Simulation summary

crystal & space group & system & theory & deformation potential Ξ of the conduction band [eV] \\
\hline
Cs1 Ga1 Ge28 P4 & F-43m & temperature: 300, bands: hse06, carriers: electrons, doping: 19 & strained cells' levels (r2SCAN, without spin-orbit coupling) & 3.0 \\
HgTe$_4$ & P3$_1$21 & temperature: 300, bands: hse06, carriers: electrons, doping: 19 & strained cells' levels (r2SCAN, without spin-orbit coupling) & 1.2 \\
ZnAg$_2$SiTe$_4$ & I$\bar{4}$ & temperature: 600, bands: hse06, carriers: electrons, doping: 19 & strained cells' levels (r2SCAN, without spin-orbit coupling) & 5.6 \\
Na2AuP & Cmcm & temperature: 600, bands: hse06, carriers: electrons, doping: 19 & strained cells' levels (r2SCAN, without spin-orbit coupling) & 1.9 \\